{"formula": "low-density a-InGaZnO4 (ρ = 5.53 g/cm³)", "case": "O atom (bonded to 1 In and 2 Ga at 1.88 to 2.24 Å), sample 8, generated by quenching, no defect introduced", "xc": "r2SCAN with semicore states", "remark": "such values missed their lab check; a learned potential made the glass", "¹⁷O quadrupole coupling constant (C_Q) [MHz]": 3.19}